compound & space group & theory & static refractive index n(0) & high-frequency dielectric constant ε$_∞$ & refractive index at 589 nm & long-wavelength Δn & birefringence (λ = 589 nm) & E$_{onset}$ (direct absorption, α = 1/μm) [eV] \\
\hline
Cd5 Ga2 Se8 & No. 119 & r²SCAN+rVV10 shifted to the HSE06 gap & 2.53 & 6.40 & 2.81 & 0.006 & 0.057 & 1.83 \\